According to PBE0-D3(BJ)//ωB97X-D3(BJ), the gas-phase dissociative ionization e⁻ + TeMe(OSiMe3) → Te(OSiMe3) + CH3⁺ + 2 e⁻ (remark: not checked against measurements) has a thermochemical threshold energy at 0 K of 12.21 eV.
According to ωB97M-V//ωB97X-D3(BJ), the gas-phase dissociative electron attachment e⁻ + VCl3(OSiMe3) → VCl3 + OSiMe3⁻ (remark: not checked against measurements) has a thermochemical threshold energy at 0 K of 0.96 eV.
According to CCSD(T)//ωB97X-D3(BJ), the gas-phase dissociative ionization e⁻ + SeCl(NHtBu) → Se(NHtBu)⁺ + Cl + 2 e⁻ (remark: not checked against measurements) has a thermochemical threshold energy at 0 K of 10.17 eV.
According to PBE0-D3(BJ)//ωB97X-D3(BJ), the gas-phase ion-pair formation e⁻ + BMe2(OPh) → BMe2⁺ + OPh⁻ + e⁻ (remark: not checked against measurements) has a thermochemical threshold energy at 0 K of 8.77 eV.
At the B2GP-PLYP-D3(BJ)//ωB97X-D3(BJ) level, the gas-phase dissociative ionization e⁻ + MnCp(C2Me2)(CO) → MnCp(CO)⁺ + MeC≡CMe + 2 e⁻ (C2Me2: 2-butyne) (remark: not checked against measurements; a ground state's spin is unsure; spin-contaminated) shows a thermochemical threshold energy at 0 K of 7.15 eV.
At the ωB97M-V//ωB97X-D3(BJ) level, the gas-phase dissociative electron attachment e⁻ + Sc(NHMe)3 → Sc(NHMe)2⁻ + NHMe (remark: not checked against measurements) shows a thermochemical threshold energy at 0 K of 3.36 eV.
According to B2GP-PLYP-D3(BJ)//ωB97X-D3(BJ), the gas-phase dissociative ionization e⁻ + TaCl4(Me-amd) → TaCl3(Me-amd)⁺ + Cl + 2 e⁻ (Me-amd: N,N'-dimethylacetamidinato) (remark: not checked against measurements) has a thermochemical threshold energy at 0 K of 9.84 eV.
According to CCSD(T)//ωB97X-D3(BJ), the process GeF4(NH3)(g) + e⁻ → GeF3(NH3)(g) + F⁺(g) + 2e⁻ (remark: not checked against measurements) has a thermochemical threshold energy at 0 K of 22.85 eV.
According to r²SCAN-D4//ωB97X-D3(BJ), the gas-phase ion-pair formation e⁻ + FeCpMe(CO)2 → FeMe(CO)2⁺ + Cp⁻ + e⁻ (remark: not checked against measurements; a ground state's spin is unsure) has a thermochemical threshold energy at 0 K of 9.90 eV.
According to B2GP-PLYP-D3(BJ)//ωB97X-D3(BJ), the gas-phase ion-pair formation e⁻ + Sc(NMe2)2(OH) → Sc(NMe2)2⁺ + OH⁻ + e⁻ (remark: not checked against measurements) has a thermochemical threshold energy at 0 K of 9.15 eV.
At the CCSD(T)//ωB97X-D3(BJ) level, Br⁻ formation from gaseous ReBr5 by electron-induced ion-pair dissociation, leaving ReBr4⁺ (remark: not checked against measurements) shows a thermochemical threshold energy at 0 K of 6.60 eV.
According to r²SCAN-D4//ωB97X-D3(BJ), the gas-phase dissociative electron attachment e⁻ + MnCp(CO)2(CNMe) → MnCp(CO)(CNMe)⁻ + CO (CNMe: methyl isocyanide) (remark: not checked against measurements; the double hybrid and the other functionals disagree) has a thermochemical threshold energy at 0 K of 1.04 eV.
At the r²SCAN-D4//ωB97X-D3(BJ) level, the gas-phase dissociative electron attachment e⁻ + Nb(CF3)Cl4 → Nb(CF3)Cl3⁻ + Cl (remark: not checked against measurements) shows a thermochemical threshold energy at 0 K of 0.57 eV.
At the CCSD(T)//ωB97X-D3(BJ) level, the gas-phase dissociative electron attachment e⁻ + Si(CH2SiMe3)Cl3 → SiCl3⁻ + CH2SiMe3 (remark: not checked against measurements) shows a thermochemical threshold energy at 0 K of 1.18 eV.
According to CCSD(T)//ωB97X-D3(BJ), the gas-phase ion-pair formation e⁻ + Mo(allyl)(CO)2 → Mo(CO)2⁺ + allyl⁻ + e⁻ (remark: not checked against measurements; some of this molecule's thresholds have a large triples correction; a ground state's spin is unsure) has a thermochemical threshold energy at 0 K of 9.42 eV.
At the ωB97M-V//ωB97X-D3(BJ) level, the gas-phase dissociative electron attachment e⁻ + Sc(SMe)3 → Sc(SMe)2⁻ (rearranged) + SMe (remark: not checked against measurements; spin-contaminated) shows a thermochemical threshold energy at 0 K of 2.74 eV.
At the PBE0-D3(BJ)//ωB97X-D3(BJ) level, the gas-phase dissociative electron attachment e⁻ + NiF(iPr-amd) → Ni(iPr-amd)⁻ (rearranged) + F (iPr-amd: N,N'-diisopropylacetamidinato) (remark: not checked against measurements; lacks the spin-orbit correction) shows a thermochemical threshold energy at 0 K of 4.54 eV.
At the r²SCAN-D4//ωB97X-D3(BJ) level, the gas-phase ion-pair formation e⁻ + NbF5(OMe2) → NbF4(OMe2)⁺ + F⁻ + e⁻ (remark: not checked against measurements) shows a thermochemical threshold energy at 0 K of 9.09 eV.
At the B2GP-PLYP-D3(BJ)//ωB97X-D3(BJ) level, the gas-phase dissociative ionization e⁻ + ZnH(NMe2) → ZnH + NMe2⁺ (rearranged) + 2 e⁻ (remark: not checked against measurements) shows a thermochemical threshold energy at 0 K of 8.74 eV.
At the ωB97M-V//ωB97X-D3(BJ) level, H⁻ formation from gaseous BH2(NiPr2) by electron-induced ion-pair dissociation, leaving BH(NiPr2)⁺ (remark: not checked against measurements) shows a thermochemical threshold energy at 0 K of 9.48 eV.
At the PBE0-D3(BJ)//ωB97X-D3(BJ) level, the gas-phase ion-pair formation e⁻ + Te(SMe)2 → Te(SMe)⁻ + SMe⁺ (rearranged) + e⁻ (remark: not checked against measurements) shows a thermochemical threshold energy at 0 K of 8.28 eV.
According to r²SCAN-D4//ωB97X-D3(BJ), the gas-phase ion-pair formation e⁻ + CoCp(CO)(NMe3) → CoCp(CO)⁻ + NMe3⁺ + e⁻ (remark: not checked against measurements; a ground state's spin is unsure) has a thermochemical threshold energy at 0 K of 7.04 eV.
According to B2GP-PLYP-D3(BJ)//ωB97X-D3(BJ), the gas-phase dissociative electron attachment e⁻ + Y(NH2)(NEtMe)2 → Y(NEtMe)2⁻ + NH2 (remark: not checked against measurements) has a thermochemical threshold energy at 0 K of 3.49 eV.
At the CCSD(T)//ωB97X-D3(BJ) level, the gas-phase dissociative electron attachment e⁻ + Mg(EtCp)(NH2) → Mg(EtCp) + NH2⁻ (remark: not checked against measurements) shows a thermochemical threshold energy at 0 K of 2.88 eV.